With r²SCAN, we obtain for monoclinic ordered Mg0.5Zn0.5S in Cm (remark: signs depend on the cell's orientation) a bare electronic contribution to r11 of -0.96 pm/V, a bare electronic contribution to r23 of 0.77 pm/V, a bare electronic contribution to r42 of 0.79 pm/V, a bare electronic contribution to r21 of 0.43 pm/V, a bare electronic contribution to r31 of 0.54 pm/V and a bare electronic contribution to r53 of 0.53 pm/V.
With HSE06+SOC, we obtain for holes in tetragonal Zn4BeS5 in I-4m2 a (PF/τ)_max (300 K) of 9.4 ×10¹⁰ W/(m K² s), a (PF/τ)_max (600 K) of 23 ×10¹⁰ W/(m K² s) and a (PF/τ)_max (900 K) of 45 ×10¹⁰ W/(m K² s).
With r²SCAN, we obtain for quartz-type boron arsenate in P3121 (T = 600 K) a lattice thermal conductivity (κl) along [100] of 4.1 W/m-K, a κ_lat (b axis) of 4.1 W/m-K and a lattice thermal conductivity κl in the c direction of 7.5 W/m-K.
With r²SCAN, we obtain for monoclinic Tm2OS2 in P21/c an rms vibrational amplitude of S in the a direction at 298 K of 0.082 Å, a root mean square displacement (RMSD) of S along the crystallographic b axis at 298 K of 0.079 Å and a root mean square atomic displacement (S, ∥ c, 298 K) of 0.083 Å.
With r2SCAN+rVV10, we obtain for triclinic Bi2ZnF12 in P-1 an rms vibrational amplitude of Bi in the a direction at 298 K of 0.102 Å, a root mean square displacement (RMSD) of Bi along the crystallographic b axis at 298 K of 0.099 Å, a root mean square atomic displacement (Bi, ∥ c, 298 K) of 0.108 Å, an rms vibrational amplitude of Zn in the a direction at 298 K of 0.110 Å, a root mean square displacement (RMSD) of Zn along the crystallographic b axis at 298 K of 0.104 Å and a root mean square atomic displacement (Zn, ∥ c, 298 K) of 0.119 Å.
With r²SCAN, we obtain for Ta4Nb in I4/m a Tc assuming an effective Coulomb repulsion μ* of 0.10 of 12 K and a Tc assuming an effective Coulomb repulsion μ* of 0.16 of 8.5 K.
Calculations on rhombohedral AuRhS2 in R-3m with r2SCAN+SOC (remark: The undoped crystal's own electrons and holes change the coefficient by 10 μV/K or more up to 10¹⁸ per cm³ at 600 K and up to 10¹⁹ at 900 K, and the second set's often at heavier doping and lower temperature too. Those values, of which some even have their sign reversed, hang on the gap, and on giving electrons and holes the same relaxation time. r2SCAN usually makes a gap too narrow. HSE06 gives these bands a gap of 1.53 eV) yield a 600 K conductivity-to-relaxation-time ratio (undoped) of 0.0051 ×10¹⁸ per Ω m s and a 900 K conductivity-to-relaxation-time ratio (undoped) of 0.15 ×10¹⁸ per Ω m s.
Calculations on cubic Na4Al3Ge3O12Br in P-43n (T = 600 K) with r²SCAN yield a frequency below which phonons contribute 50% of κL of 34 cm^-1 and a frequency below which phonons contribute 90% of κL of 112 cm^-1.